Calculated properties

r²SCAN predicts that Sc6Rh7Ga16 (space group Fm-3m) has a K_0 of 130 GPa.
r²SCAN gives the NiRhGe(101) surface (space group Pnma) (non-spin-polarized) an electron work function of 4.83 eV.